Simulation summary

formula; space group; system; method; remark; result; experimental value
Zr₂Ru₃PdSi₃; Amm2, #38; neutral V_Ru (site 2 of 2), 36-atom supercell, referenced to the pure elements; LDA; doubtful: it includes the strain energy of another functional's geometry; defect formation energy 1.79 eV; -
Np₂Pd₂In; P4/mbm, #127; Cd_In, 1 of 6 replaced; rVV10; "not the ground state; doubtful: the cells may be in different spin or electronic states, so their differences needn't come from the stated change"; "density of states N(E) averaged over approximately EF ± 0.4 eV 1.907 states/eV per atom; spin polarization near the Fermi level 66.37 %; net spin magnetization integrated over the cell 46.19 Bohr magnetons"; -
Y₃SeS₂; P3̄m1, #164; -; r2SCAN+SOC; -; density of states N(E) averaged over approximately EF ± 0.4 eV 0.468 states/eV per atom; -
gamma'-molybdenum monocarbide; P6₃/mmc, #194; In_Mo (site 1 of 2), 1 of 16 replaced; SevenNet-l3i5 (machine-learned potential); -; substitutional energy 5.38 eV; -
HfO2; Pbcn; (001) surface, 10.4 Å film; LDA; -; calculated bandgap 3.62 eV; bulk HfO2 (monoclinic, P21/c): band gap 5.8 eV
W3MoCr2; P4/mmm; (110) surface, 6.5 Å film; BLYP; -; density of states N(E) averaged over approximately EF ± 0.2 eV 1.022 states/eV per atom; -
Fe₂NiB; Pnma, #62; (100) surface plane, 7.9 Å slab; TASK; -; "density of states N(E) averaged over approximately EF ± 0.2 eV 0.632 states/eV per atom; spin polarization near the Fermi level -46.11 %; largest local spin magnetic moment μ_spin 3.175 Bohr magnetons"; -
CaOBr; C2/m; -; r2SCAN+D3(BJ); -; "calculated largest eigenvalue gap in the neighborhood of the Fermi level 3.405 eV; calculated ε(lowest unoccupied) − ε(highest occupied) 3.405 eV"; -
Zr₃VMo₂Ge₄; Amm2, #38; -; r2SCAN; -; "ρ_calc 7.860 g/cm³; mean distance to the closest neighbouring atom 2.585 angstrom; a 3.735 angstrom; lattice parameter b 9.709 angstrom; c-axis lattice parameter 9.403 angstrom; mean separation ⟨d⟩ between vanadium and its 6 closest neighbors 2.638 angstrom"; -
Ba₂CaFeO₆; Fm3̄m, #225; (110) surface plane, 5.8 Å slab; PBEsol; -; conduction band minimum below the vacuum level 4.39 eV; -
LiCo6Ge6; P6/mmm; (10-11) surface, 11.2 Å film; HSE06; -; calculated bandgap 0.00 eV; -
LaRh₆Se₈; R3̄, #148; B_Se (3-fold site), 1 of 16 replaced; r2SCAN+SOC; -; density of states N(E) averaged over approximately EF ± 0.4 eV 0.443 states/eV per atom; -
Y5NiSe4; I4/m; (100) surface, 8.9 Å film; HSE06; -; vacuum work function 2.67 eV; -
Ag₂Ge₄As₃P₃; P1, #1; -; PBEsol; -; cell volume per atom 22.1 Å^3/atom; -
ScCuZnAl; F-43m; Ti substituting for Sc, 1 in 8; HSE06; -; density of states N(E) averaged over approximately EF ± 0.4 eV 0.266 states/eV per atom; -
PuSb₂ (plutonium diantimonide); Cmce, #64; (110) surface plane, 4.3 Å slab; optPBE-vdW; -; magnetic moment 1.67 μ_B/atom; -
TaNbCrFe; P4mm, #99; (110) surface plane, 6.5 Å slab; r2SCAN; -; vacuum work function 4.55 eV; -
NbPtB; Cmcm, #63; -; r2SCAN; -; "a 3.455 angstrom; lattice parameter b 13.99 angstrom; c-axis lattice parameter 3.146 angstrom"; -
Ba4Nb2O9; P63/m; Cs substituting for Ba (site 3 of 3), 1 in 8; SevenNet-0+D3(BJ) (machine-learned potential); -; substitutional energy 3.41 eV; -
AuZn₄Ga; P4/mmm, #123; (110) surface plane, 7.3 Å slab; PBEsol; -; surface energy γ 0.57 J m-2; -
ilmenite magnesium metatitanate; -; Na_Ti, 1 of 8 replaced; AM05; doubtful: it includes the strain energy of another functional's geometry; substitutional energy 11.19 eV; -
Mo₂IrNiGe₂; P4̄m2, #115; (001) surface plane, 18.9 Å slab; PBEsol; -; "density of states N(E) averaged over approximately EF ± 0.2 eV 0.966 states/eV per atom; spin polarization near the Fermi level 4.58 %; largest local spin magnetic moment μ_spin 0.685 Bohr magnetons"; -
D022 MoNi₃; I4/mmm, #139; neutral V_Mo, 36-atom supercell; MS1; -; density of states N(E) averaged over approximately EF ± 0.4 eV 0.763 states/eV per atom; -
Co₂Zr₃Si₄; C2/m, #12; Mo_Zr (13-fold site), 1 of 9 replaced; PET-OMAD-S (machine-learned potential); -; substitutional energy 1.52 eV; -